Hf2Ni2Cu2InAl in P-4m2 by r2SCAN => average Bader charge of Hf 1.51 e, average Bader charge of Ni -1.23 e, average Bader charge of Cu -0.86 e, average Bader charge of In -0.07 e, average Bader charge of Al 1.24 e
NaAgPuCl6 in P-31c by r2SCAN+U => average Bader charge of Na 0.88 e, average Bader charge of Ag 0.70 e, average Bader charge of Pu 2.28 e, average Bader charge of Cl -0.64 e
Cs2LiScBr6 in R-3m by r2SCAN+rVV10 => average Bader charge of Cs 0.86 e, average Bader charge of Li 0.91 e, average Bader charge of Sc 1.92 e, average Bader charge of Br -0.76 e
Y8GeAs3Se4 in R-3m by r2SCAN => average Bader charge of Y 1.77 e, average Bader charge of Ge -2.16 e, average Bader charge of As -1.96 e, average Bader charge of Se -1.53 e
Zr2CrZn in P4/mmm by r2SCAN => average Bader charge of Zr 1.01 e, average Bader charge of Cr -0.91 e, average Bader charge of Zn -1.11 e
Tl2HgCl4 in Pbam by r2SCAN+rVV10 => average Bader charge of Tl 0.74 e, average Bader charge of Hg 0.95 e, average Bader charge of Cl -0.61 e
Ba3AgZn3 in C2/m by r2SCAN => average Bader charge of Ba 1.07 e, average Bader charge of Ag -0.87 e, average Bader charge of Zn -0.78 e
BaLaCuS3 in Pnma by r2SCAN => average Bader charge of Ba 1.48 e, average Bader charge of La 1.88 e, average Bader charge of Cu 0.43 e, average Bader charge of S -1.26 e
VPO4 in Pnma by r2SCAN+U => average Bader charge of V 2.04 e, average Bader charge of P 3.89 e, average Bader charge of O -1.48 e
FrK2Ag3As2 in R-3m by r2SCAN+rVV10 => average Bader charge of Fr 0.71 e, average Bader charge of K 0.77 e, average Bader charge of Ag -0.13 e, average Bader charge of As -0.92 e
Ca3Ta3WN8 in R-3m by r2SCAN => average Bader charge of Ca 1.43 e, average Bader charge of Ta 2.43 e, average Bader charge of W 2.24 e, average Bader charge of N -1.72 e
Ni6O7 in P-1 by r2SCAN+U => average Bader charge of Ni 1.36 e, average Bader charge of O -1.16 e
Sc5ZrAl2 in Pbam by r2SCAN => average Bader charge of Sc 1.00 e, average Bader charge of Zr -0.78 e, average Bader charge of Al -2.11 e
Rb2La2USe6 in C2/m by r2SCAN+rVV10 => average Bader charge of Rb 0.81 e, average Bader charge of La 1.85 e, average Bader charge of U 2.01 e, average Bader charge of Se -1.22 e
Ni7Rh2Cu2 in P-1 by r2SCAN => average Bader charge of Ni 0.06 e, average Bader charge of Rh -0.29 e, average Bader charge of Cu 0.09 e
Sc2Mg3AgAu2 in P-4m2 by r2SCAN => average Bader charge of Sc 1.50 e, average Bader charge of Mg 1.38 e, average Bader charge of Ag -1.19 e, average Bader charge of Au -2.99 e
Rh3Cu5 in Cmmm by r2SCAN => average Bader charge of Rh -0.25 e, average Bader charge of Cu 0.15 e
Pd3Au4Bi in Immm by r2SCAN => average Bader charge of Pd -0.05 e, average Bader charge of Au -0.15 e, average Bader charge of Bi 0.77 e
Ni15ZnSi4 in P4/mmm by r2SCAN => average Bader charge of Ni -0.14 e, average Bader charge of Zn 0.32 e, average Bader charge of Si 0.46 e
BaNiSb in P213 by r2SCAN+rVV10 => average Bader charge of Ba 1.23 e, average Bader charge of Ni -0.47 e, average Bader charge of Sb -0.76 e
Ag2Au in C2/m by r2SCAN => average Bader charge of Ag 0.12 e, average Bader charge of Au -0.24 e
Ba3GaSb2O9 in P-3m1 by r2SCAN => average Bader charge of Ba 1.59 e, average Bader charge of Ga 1.96 e, average Bader charge of Sb 2.73 e, average Bader charge of O -1.35 e
La2IrCu3Ga4 in P-4m2 by r2SCAN => average Bader charge of La 1.55 e, average Bader charge of Ir -1.27 e, average Bader charge of Cu -0.49 e, average Bader charge of Ga -0.09 e
Mg3RhCu in Cmcm by r2SCAN => average Bader charge of Mg 1.47 e, average Bader charge of Rh -2.88 e, average Bader charge of Cu -1.52 e
NaCa2ScCl8 in P2/m by r2SCAN+rVV10 => average Bader charge of Na 0.89 e, average Bader charge of Ca 1.61 e, average Bader charge of Sc 2.04 e, average Bader charge of Cl -0.77 e
La2Au2Sn in Immm by r2SCAN => average Bader charge of La 1.49 e, average Bader charge of Au -1.21 e, average Bader charge of Sn -0.54 e
PdAgAuAl in P4mm by r2SCAN => average Bader charge of Pd -1.15 e, average Bader charge of Ag 0.11 e, average Bader charge of Au -0.98 e, average Bader charge of Al 2.01 e
La4Al2O9 in P21/c by r2SCAN => average Bader charge of La 2.17 e, average Bader charge of Al 2.55 e, average Bader charge of O -1.53 e
Cu2SiTe4 in I-42m by r2SCAN+rVV10 => average Bader charge of Cu 0.19 e, average Bader charge of Si 0.75 e, average Bader charge of Te -0.28 e
Cs2Cu2HfSe4 in C222 by r2SCAN+rVV10 => average Bader charge of Cs 0.78 e, average Bader charge of Cu 0.31 e, average Bader charge of Hf 1.87 e, average Bader charge of Se -1.01 e
Ca2ScSe3 in Fddd by r2SCAN => average Bader charge of Ca 1.44 e, average Bader charge of Sc 1.68 e, average Bader charge of Se -1.52 e
Rb4MoF10 in Cm by r2SCAN => average Bader charge of Rb 0.91 e, average Bader charge of Mo 3.22 e, average Bader charge of F -0.69 e